First-principles data

[PET-OMat-S (machine-learned potential)] Ta-Cu-Al compound TaCu2Al in P6_3/mmc: Hill shear modulus = 66.47 GPa, E_VRH = 175.1 GPa, elastic constant C11 = 242.1 GPa, elastic constant C12 = 136.2 GPa, elastic constant C13 = 99.63 GPa, elastic constant C33 = 281.5 GPa
[PET-MAD-S 1.6 (machine-learned potential)] Ge3 Pb2 Se5 in R-3m: Hill shear modulus = 31.41 GPa, E_VRH = 79.12 GPa, elastic constant C11 = 94.16 GPa, elastic constant C12 = 27.95 GPa, elastic constant C13 = 41.49 GPa, elastic constant C33 = 83.23 GPa
[SevenNet-0 (machine-learned potential)] Ta-Ir compound Ta4Ir in I4/m: Hill shear modulus = 25.03 GPa, E_VRH = 72.29 GPa, elastic constant C11 = 243.8 GPa, elastic constant C12 = 188.2 GPa, elastic constant C13 = 209.1 GPa, elastic constant C33 = 246.7 GPa
[SevenNet-0 (machine-learned potential)] As1 C1 Hf2 in P6_3/mmc: Hill shear modulus = 72.53 GPa, E_VRH = 190.0 GPa, elastic constant C11 = 237.2 GPa, elastic constant C12 = 116.1 GPa, elastic constant C13 = 133.4 GPa, elastic constant C33 = 266.9 GPa
[SevenNet-0 (machine-learned potential)] Y-Pt-Hg compound Y3Pt2Hg3 in P-62m: Hill shear modulus = 20.55 GPa, E_VRH = 56.65 GPa, elastic constant C11 = 111.4 GPa, elastic constant C12 = 74.33 GPa, elastic constant C13 = 61.66 GPa, elastic constant C33 = 90.53 GPa
[MACE-MPA-0 (machine-learned potential)] Ni-Co-Al compound Ni2CoAl3 in P4/mmm, same cell size and shape as Pt2CoAl3: Hill shear modulus = 48.53 GPa, E_VRH = 122.1 GPa, elastic constant C11 = 161.8 GPa, elastic constant C12 = 43.53 GPa, elastic constant C13 = 66.84 GPa, elastic constant C33 = 93.83 GPa
[PET-OMat-S (machine-learned potential)] ruthenium vanadium oxide Ru2VO6 in P4_2/mnm, same cell size and shape as Ta2VO6: Hill shear modulus = 62.72 GPa, E_VRH = 155.0 GPa, elastic constant C11 = 145.7 GPa, elastic constant C12 = 46.26 GPa, elastic constant C13 = 77.06 GPa, elastic constant C33 = 224.0 GPa
[CHGNet 0.3.0 (machine-learned potential)] NiIn2AlO6 in R3: Hill shear modulus = 52.46 GPa, E_VRH = 136.1 GPa, elastic constant C11 = 223.4 GPa, elastic constant C12 = 104.8 GPa, elastic constant C13 = 65.03 GPa, elastic constant C33 = 135.6 GPa
[DFT-r2SCAN] Ti-Pt-Pb compound TiPtPb in F-43m: Hill shear modulus = 47.08 GPa, E_VRH = 126.6 GPa, elastic constant C11 = 189.1 GPa, elastic constant C12 = 108.9 GPa, elastic constant C44 = 52.39 GPa
[MACE-MPA-0 (machine-learned potential)] lanthanum iron oxide La3Fe2O7 in I4/mmm: Hill shear modulus = 56.19 GPa, E_VRH = 148.3 GPa, elastic constant C11 = 218.8 GPa, elastic constant C12 = 85.53 GPa, elastic constant C13 = 97.80 GPa, elastic constant C33 = 232.3 GPa
[PET-OMat-S (machine-learned potential)] As1 Cd6 Cs3 P5 Rb3 in P31m: Hill shear modulus = 16.64 GPa, E_VRH = 40.61 GPa, elastic constant C11 = 67.37 GPa, elastic constant C12 = 20.55 GPa, elastic constant C13 = 6.43 GPa, elastic constant C33 = 33.62 GPa
[MACE-MPA-0 (machine-learned potential)] Ba1 Bi1 Na1 O6 Ti1 in F-43m: Hill shear modulus = 74.21 GPa, E_VRH = 186.3 GPa, elastic constant C11 = 247.8 GPa, elastic constant C12 = 66.16 GPa, elastic constant C44 = 64.81 GPa, Poisson's ratio (Hill) = 0.255
[SevenNet-0 (machine-learned potential)] Mn5Rh in Amm2: Hill shear modulus = 58.08 GPa, E_VRH = 164.5 GPa, Poisson's ratio (Hill) = 0.416, speed of sound (longitudinal, polycrystalline) = 6.676 km/s, transverse elastic wave velocity in the polycrystal = 2.534 km/s, Debye temperature ΘD from the average sound velocity = 378.6 K
[SevenNet-0 (machine-learned potential)] Ag-Au compound Ag7Au in C2/m, same cell size and shape as Ag7Cu: Hill shear modulus = 18.97 GPa, E_VRH = 54.00 GPa, Poisson's ratio (Hill) = 0.423, speed of sound (longitudinal, polycrystalline) = 3.539 km/s, transverse elastic wave velocity in the polycrystal = 1.291 km/s, Debye temperature ΘD from the average sound velocity = 168.6 K
[PET-OMat-S (machine-learned potential)] Ge1 Ni1 Pt1 Si1 in P4mm: Hill shear modulus = 45.44 GPa, E_VRH = 123.8 GPa, elastic constant C11 = 157.9 GPa, elastic constant C12 = 133.1 GPa, elastic constant C13 = 125.5 GPa, elastic constant C33 = 311.9 GPa
[DFT-HSE06] Nb-Au-Al compound Nb2AuAl3 in R-3m: Hill shear modulus = 115.8 GPa, E_VRH = 282.3 GPa, elastic constant C11 = 308.0 GPa, elastic constant C12 = 79.77 GPa, elastic constant C13 = 93.87 GPa, elastic constant C33 = 361.5 GPa